DFT results

Crystal; Symmetry; System; Theory; Remark; Result
titanium-doped Hf0.5Zr0.5O2 in the polar Pca2_1 phase, Ti on 6.25% of cation sites; -; (111) film at +2% biaxial strain, one quasi-random Hf15Zr15Ti2O64 cell; DFT-r2SCAN; not checked against measurements; "lattice constant a 5.331 angstrom; lattice parameter b 5.067 angstrom; unit-cell dimension along the c axis 5.093 angstrom"
aminated m-HfO2(001) with 3.8 bridging NH2/nm² and 3.8 bridging OH/nm²; -; reaction NH2* + aniline → NHPh* + NH3, 1.06 nm² cell; HSE06-D3(BJ)//r2SCAN+rVV10; "r2SCAN+rVV10 missed its lab check on barriers; the slab has a lower form"; "ΔE‡ (from the adsorbed state) 0.92 eV; ETS relative to the separated reactants -0.17 eV"
gas-phase insertion WH2Cp2 + SiH2 → WH(SiH3)Cp2; -; -; ωB97X-D3(BJ); -; "entropy of reaction at 298 K and 1 bar -157.6 J/(mol K); reaction zero-point energy change ΔE_ZPE 16.5 kJ/mol"
gaseous aluminium tribromide (AlBr3); -; "Br atom (bonded to Al; one of 3 alike), isolated molecule"; r2SCAN ΔSCF on r2SCAN+rVV10 geometries; its lab check passed, but lacked some of these elements; "vacuum-referenced Br 3d5/2 core-level binding energy calibrated against one experimental peak 76.44 eV; Br 3d5/2 XPS chemical shift referenced to the Br atom bonded to H in the free HBr molecule -0.92 eV; Br 3d5/2 initial-state shift vs. H-bound Br in HBr(g) 0.00 eV; final-state relaxation contribution to the Br 3d5/2 chemical shift from bromine bonded to hydrogen in the free HBr molecule -0.92 eV"
hexagonal WC; P-6m2; (10-11) top surface, current in that plane and perpendicular to [-12-10], single crystal with fully diffuse surfaces; r2SCAN + a Boltzmann size-effect model; "not checked against measurements; its bulk resistivity comes from a calculation that missed its lab check"; "square-wire resistivity at 295 K and 5 nm linewidth 77.4 μΩ cm; square-wire resistivity at 295 K and 10 nm linewidth 45.2 μΩ cm; square-wire resistivity at 295 K and 20 nm linewidth 28.7 μΩ cm"
adlayer of MoCp on Mo(110); -; 1.12 nm² cell; RPBE//rev-vdW-DF2; "not checked against measurements; lies above a mixture of thinner and denser layers in rev-vdW-DF2"; average formation energy per adsorbate at a coverage of 1.8 nm⁻², relative to bulk Mo and gas-phase CH4 and H2 5.96 eV
Nb2Cl10(s); -; molecular crystal, space group P21/c, 2 formula units per primitive cell; rev-vdW-DF2; "this method missed its lab check on differences between like compounds; melting and decomposition are ignored; this functional's sublimation energies depend on the pseudopotentials"; "base-10 logarithm of the vapor pressure in Pa at 0 °C -0.7; base-10 logarithm of the vapor pressure in Pa at 25 °C 0.6; base-10 logarithm of the vapor pressure in Pa at 50 °C 1.6; base-10 logarithm of the vapor pressure in Pa at 100 °C 3.4; T_subl at p_sat = 1 Torr 336 K"
α-SnO; -; C(Sn); DFT-HSE06; -; "C–O nearest-neighbour bond length for charge 0 1.31 angstrom; C displacement from the ideal lattice site, charge state 0 1.00 angstrom"